Simulation summary

According to optB88-vdW, Sr2RuNbO6 (I4/m) (-1.5% biaxial strain in the (001) plane) has a net spin moment of 0.09 μB/atom.